compound & space group & case & expt. & method & result \\
\hline
anti-CdI2-type CTa$_{2}$ & - & - & - & PBEsol & density of states within about 0.4 eV of the Fermi level 0.273 states/eV per atom \\
ordered W$_{0.5}$Mo$_{0.5}$Se$_{1.5}$Te$_{0.5}$ & P3m1 & neutral W vacancy, 24-atom cell & - & PBE+D3(BJ) & mean outward shift of the defect site's first shell of neighbours -0.015 Å; largest shift of a host atom 0.060 Å \\
1T-S$_{2}$Sn & - & - & smallest direct gap 2.88 eV (CdI2 type (C6), direct transition, optical absorption) & r2SCAN & calculated smallest direct gap 1.712 eV \\
InN$_{4}$Sc$_{2}$Y & C2/m & (010)-oriented surface, 6.6 Å film & - & PET-MAD-S 1.6+D3(BJ) (machine-learned potential) & surface energy 2.5 J/m2 \\
GaInMgO$_{4}$ & R3m & (11$\bar{2}$0)-oriented surface, 6.7 Å film & - & r2SCAN & surface energy 1.3 J/m2 \\
GeN$_{2}$OSi & Cm & neutral O vacancy (next to 2 Ge), 30-atom cell, from the pure elements & - & SevenNet-0 (machine-learned potential) & formation energy 3.7 eV \\
C$_{5}$Ge$_{3}$Si$_{4}$Sn$_{4}$ & Pm & B substituting for C (next to 2 Si and 2 Sn), 1 in 10 & - & r2SCAN & lattice constant a 6.359 Å; lattice constant b 3.535 Å; lattice constant c 12.14 Å; mean distance from the doped site to its 4 nearest neighbours 2.152 Å; change in volume per atom 0.488 % \\
Ba2SrCaZr4O12 & I4/mmm & - & - & SevenNet-0 (machine-learned potential) & formation energy -3.2 eV/atom \\
Fe$_{3}$Ni$_{2}$Pt & C2/m & (100)-oriented surface, 15.3 Å film & - & PBEsol & calculated band gap 0.0 eV \\
LaO$_{3}$Y & P$\bar{3}$m1 & (11$\bar{2}$0)-oriented surface, 3.8 Å film & - & LDA & surface energy 1.2 J/m2 \\
As$_{2}$Ga$_{6}$P$_{3}$Sb & C2 & - & - & r2SCAN & volume 22 Å³/atom \\
HgSeTe$_{2}$Zn$_{2}$ & Imm2 & (100)-oriented surface, 4.3 Å film & - & PBEsol & calculated smallest direct gap 1.533 eV \\
L11 CuNi & R$\bar{3}$m & - & - & PET-OMat-S (machine-learned potential) & formation energy 0.0 eV/atom \\
Zn2SO & P4/mmm & (110) surface, 4.7 Å film & ZnO0.5S0.5 (alloy): band gap 2.6 eV (films by pulsed laser deposition and ALD) & PBE & calculated band gap 1.4 eV \\
Ge$_{2}$MoSi$_{4}$W$_{2}$ & Fmm2 & neutral Ge vacancy, 27-atom cell & - & r2SCAN & mean outward shift of the defect site's first shell of neighbours -0.035 Å; largest shift of a host atom 0.220 Å \\
HfPtSi & Pnma & neutral Si-on-Hf antisite, 24-atom cell, from the pure elements & - & SevenNet-l3i5 (machine-learned potential) & formation energy 3.0 eV \\